According to r2SCAN meta-GGA, ZrHf₃O₈ [P4̄m2] (+2% biaxial strain in the (100) plane) has a calculated band gap of 4.88 eV.

When CoPd (phase not stated) is measured, the saturation moment per atom is 1.16 μB. According to vdW-DF2, CoPd [R3̄m] has a magnetic moment of 1.07 μB/atom.

According to DFT (PBEsol), Zn₅Ni₄Pt [C2/m] has a density of states at the Fermi level of 0.261 states/eV per atom.

Experiment gives unstrained La2O3 (P-3m1) a band gap of 5.5 eV. According to GW (G0W0 from PBE), hexagonal La2O3 [P-3m1] (+1.5% biaxial strain in the (10-10) plane) has a calculated band gap of 5.62 eV.

According to r2SCAN meta-GGA, AlCdCuO₃ [P3m1] has a formation energy of -1.64 eV/atom.

According to vdW-DF-cx, Y₂Ge₂Te₅ [P3̄m1] has a hole mass (harmonic mean over directions) of 0.581 m_e.

At the DFT (PBE) level, Al₃Cu [R3̄m] shows a volume of 15.2 Å³/atom.

According to MEAM (force field), B2 CuPd [Pm-3m] (-2% biaxial strain in the (001) plane) (remark: without LO-TO splitting) has a highest zone-center phonon of 183 cm-1.

At the DFT (PBEsol) level, Fe₂V [P3̄m1] shows a density of states at the Fermi level of 1.364 states/eV per atom, a mean Fermi velocity of 2.727 10⁵ m/s, a spin polarisation near the Fermi level of 13.04 % and a largest spin moment on one atom of 0.949 μB.

At the rigid-ion Morse (force field) level, Sn₃GeO₈ [I4̄2m] (-1.2% biaxial strain in the (001) plane) shows an energy relative to the unstrained cell of 5.409 meV/atom and a mean in-plane stress, positive in tension of -6.533 GPa.

At the WC level, Sn₄Pt₃PdTi₄ [P4̄3m] shows an electron effective mass of 1.32 m_e.

According to vdW-DF-cx, Ge4Se3Te [Pm] (-2% biaxial strain in the (001) plane) has a volume of 24.0 Å³/atom.

At the HSE06@PBE level, a two-dimensional crystal of RbF shows an electron affinity of 0.70 eV.

At the DFT (PBEsol) level, AlGaO₃ [R32] shows a volume of 9.1 Å³/atom.

At the MACE-MPA-0 (machine-learned potential) level, PbTiSr₂O₆ [Amm2] (remark: without LO-TO splitting) shows a highest zone-center phonon of 691 cm-1.

According to PET-OMAD-S (machine-learned potential), Al₆Sb₅Bi [P4̄m2] has a bulk modulus of 49 GPa.